(110)-oriented Si surface capped with H atoms, reaction GeCl4(g) + H* → GeCl3* + HCl(g) (exchange with a surface group; the two bonds swap partners) at a surface Si atom, 1.25 nm² surface cell; HSE06-D3(BJ)//r2SCAN+rVV10 (remark: not checked against measurements); adsorption energy before reaction (negative if bound) -0.44 eV; reaction energy (from the separated reactants to the separated products) -0.20 eV; reaction energy (from the separated reactants to the adsorbed products, before desorption) -0.46 eV; desorption energy of the gaseous product 0.26 eV
silanol-terminated SiO₂(101) in the α-cristobalite structure, αOH = 4.9 OH/nm² (single silanols only), reaction O-H* + SiH2I2 → O-SiH2I* + HI (first ligand exchange), surface cell area 1.63 nm²; rev-vdW-DF2//r2SCAN+rVV10 (remark: not checked against measurements); adsorption energy before reaction (negative if bound) -0.44 eV; reaction energy (from the separated reactants to the separated products) -0.31 eV; reaction energy (from the separated reactants to the separated products, at the best site found) -0.40 eV; reaction energy (from the separated reactants to the adsorbed products, before desorption) -0.55 eV; desorption energy of the gaseous product 0.24 eV